Computed values

Calculations on Ga₂IrLaNi (P4/nmm) with DFT (r2SCAN) (remark: metallic, and in good metals electrons carry most of the heat) yield a bulk over shear modulus of 2.66, a longitudinal sound speed of 4.33 km/s, a transverse sound speed of 2.17 km/s, a mean sound speed of 2.43 km/s, a Debye temperature of 276 K and a minimum lattice thermal conductivity of 0.70 W/(m K).
Calculations on Ca₃Ge₄Rh₂ (C2/m) with DFT (r2SCAN) (remark: metallic, and in good metals electrons carry most of the heat) yield a bulk over shear modulus of 1.93, a longitudinal sound speed of 4.74 km/s, a transverse sound speed of 2.62 km/s, a mean sound speed of 2.92 km/s, a Debye temperature of 317 K and a minimum lattice thermal conductivity of 0.74 W/(m K).
Calculations on B₂CrO₆Sn (P-1) with r2SCAN+U yield a bulk over shear modulus of 2.01, a longitudinal sound speed of 7.10 km/s, a transverse sound speed of 3.88 km/s, a mean sound speed of 4.33 km/s, a Debye temperature of 597 K and a minimum lattice thermal conductivity of 1.8 W/(m K).
Calculations on Sr2PtAuP2 (P-6m2) with DFT (r2SCAN) (remark: metallic, and in good metals electrons carry most of the heat) yield a bulk over shear modulus of 1.98, a longitudinal sound speed of 4.20 km/s, a transverse sound speed of 2.31 km/s, a mean sound speed of 2.57 km/s, a Debye temperature of 271 K and a minimum lattice thermal conductivity of 0.61 W/(m K).
Calculations on Ba2CuAs2 (C2/m) with r2SCAN+rVV10 yield a bulk over shear modulus of 1.62, a longitudinal sound speed of 3.94 km/s, a transverse sound speed of 2.29 km/s, a mean sound speed of 2.55 km/s, a Debye temperature of 250 K and a minimum lattice thermal conductivity of 0.52 W/(m K).
With DFT (r2SCAN), we obtain for Rh₂Sc₃Y₂ (C2/m) (remark: metallic, and in good metals electrons carry most of the heat) a bulk over shear modulus of 2.58, a longitudinal sound speed of 4.41 km/s, a transverse sound speed of 2.23 km/s, a mean sound speed of 2.50 km/s, a Debye temperature of 262 K and a minimum lattice thermal conductivity of 0.61 W/(m K).
Calculations on C₆H₄ClCu₂N₅ (Cc) with r2SCAN+rVV10 yield a bulk over shear modulus of 2.01, a longitudinal sound speed of 4.95 km/s, a transverse sound speed of 2.71 km/s, a mean sound speed of 3.02 km/s, a Debye temperature of 408 K and a minimum lattice thermal conductivity of 1.2 W/(m K).
Calculations on VPd2Pt8 (C2/m) with DFT (r2SCAN) (remark: metallic, and in good metals electrons carry most of the heat) yield a bulk over shear modulus of 2.97, a longitudinal sound speed of 4.37 km/s, a transverse sound speed of 2.11 km/s, a mean sound speed of 2.37 km/s, a Debye temperature of 286 K and a minimum lattice thermal conductivity of 0.79 W/(m K).
Calculations on MnTeY₃ (P2₁/m) with r2SCAN+rVV10 (remark: metallic, and in good metals electrons carry most of the heat) yield a bulk over shear modulus of 1.81, a longitudinal sound speed of 4.25 km/s, a transverse sound speed of 2.40 km/s, a mean sound speed of 2.67 km/s, a Debye temperature of 264 K and a minimum lattice thermal conductivity of 0.56 W/(m K).
With r2SCAN+rVV10, we obtain for Ag₂CeRb₂Se₄ (C2/m) a bulk over shear modulus of 1.90, a longitudinal sound speed of 3.28 km/s, a transverse sound speed of 1.83 km/s, a mean sound speed of 2.03 km/s, a Debye temperature of 200 K and a minimum lattice thermal conductivity of 0.42 W/(m K).
Calculations on BiF₆Rb (R-3) with DFT (r2SCAN) yield a bulk over shear modulus of 1.73, a longitudinal sound speed of 2.45 km/s, a transverse sound speed of 1.40 km/s, a mean sound speed of 1.56 km/s, a Debye temperature of 181 K and a minimum lattice thermal conductivity of 0.45 W/(m K).
With DFT (r2SCAN), we obtain for Ti2PdPt2 (P4/mbm) (remark: metallic, and in good metals electrons carry most of the heat) a bulk over shear modulus of 4.73, a longitudinal sound speed of 4.48 km/s, a transverse sound speed of 1.82 km/s, a mean sound speed of 2.06 km/s, a Debye temperature of 244 K and a minimum lattice thermal conductivity of 0.71 W/(m K).
Calculations on Sc8C2N3 (C2/m) with DFT (r2SCAN) (remark: metallic, and in good metals electrons carry most of the heat) yield a bulk over shear modulus of 1.39, a longitudinal sound speed of 8.21 km/s, a transverse sound speed of 4.98 km/s, a mean sound speed of 5.50 km/s, a Debye temperature of 663 K and a minimum lattice thermal conductivity of 1.7 W/(m K).
With r2SCAN+rVV10, we obtain for HI₃O₈ (P2₁/c) a bulk over shear modulus of 1.46, a longitudinal sound speed of 3.47 km/s, a transverse sound speed of 2.07 km/s, a mean sound speed of 2.29 km/s, a Debye temperature of 288 K and a minimum lattice thermal conductivity of 0.75 W/(m K).
With r2SCAN+rVV10, we obtain for AlGa₂Te₃ (C2/m) a bulk over shear modulus of 1.60, a longitudinal sound speed of 2.93 km/s, a transverse sound speed of 1.71 km/s, a mean sound speed of 1.90 km/s, a Debye temperature of 180 K and a minimum lattice thermal conductivity of 0.36 W/(m K).
With DFT (r2SCAN), we obtain for AgS₄ScSn (Imma) a bulk over shear modulus of 2.92, a longitudinal sound speed of 4.94 km/s, a transverse sound speed of 2.39 km/s, a mean sound speed of 2.69 km/s, a Debye temperature of 285 K and a minimum lattice thermal conductivity of 0.68 W/(m K).